LiCa₇Ge₃H₃ [Pnma], Na_Ca defect, position 8d, fractional coordinates 0.09, 0.11, 0.94, growth limit with the lowest E_form for this defect; r²SCAN with HSE06 band edges; defect formation energy of the +1 charge state for E_F at the valence band edge 1.15 eV; defect formation energy of the 0 charge state for E_F at the valence band edge 0.71 eV; defect formation energy of the -1 charge state for E_F at the valence band edge 0.86 eV
SrO2 [C2/c], N on O's site, in equilibrium with the phases into which the crystal would decompose; r²SCAN with HSE06 band edges; defect formation energy of the +1 charge state for E_F at the valence band edge 1.28 eV; defect formation energy of the 0 charge state for E_F at the valence band edge 2.67 eV; defect formation energy of the -1 charge state for E_F at the valence band edge 5.78 eV
CuHgSeBr [Pmma], Hg vacancy, site 2f at 0.25 0.5 0.72, in equilibrium with the phases into which the crystal would decompose; r²SCAN+rVV10 with HSE06 band edges (remark: further charges may be stable); defect formation energy of the -2 charge state for E_F at the valence band edge 2.88 eV
GeSb2Te4 [R3m], Te on Sb's site, site 3a at 0 0 0.24, in the growth that favours it most; r²SCAN+rVV10 with HSE06 band edges (remark: further charges may be stable); defect formation energy of the +1 charge state for E_F at the valence band edge 0.80 eV; defect formation energy of the 0 charge state for E_F at the valence band edge 0.94 eV; defect formation energy of the -1 charge state for E_F at the valence band edge 0.98 eV